ferroelectric LiNbO3 [R3c], Au on Nb's site / DD-RSH-CAM (remark: this charge state isn't settled) / distance from the Au atom to its nearest neighbour, O (charge +1): 1.94 Å / displacement of the Au atom from the lattice site (charge +1): 0.23 Å / distance from the Au atom to its nearest neighbour, O (charge 0): 1.95 Å / displacement of the Au atom from the lattice site (charge 0): 0.16 Å / distance from the Au atom to its nearest neighbour, O (charge -2): 1.96 Å / displacement of the Au atom from the lattice site (charge -2): 0.14 Å
inverse spinel dizinc stannate [P4122, #91], Au_i defect / r²SCAN (remark: the guest may have taken a host atom's site; this charge state isn't settled) / distance from the Au atom to its nearest neighbour, O (charge +3): 2.01 Å
rhombohedral barium titanium oxide, Au_Ba defect / HSE / distance from the Au atom to its nearest neighbour, O (charge +3): 1.89 Å / displacement of the Au atom from the lattice site (charge +3): 1.00 Å / distance from the Au atom to its nearest neighbour, O (charge +1): 1.99 Å / displacement of the Au atom from the lattice site (charge +1): 1.47 Å / distance from the Au atom to its nearest neighbour, O (charge -1): 2.61 Å / displacement of the Au atom from the lattice site (charge -1): 0.29 Å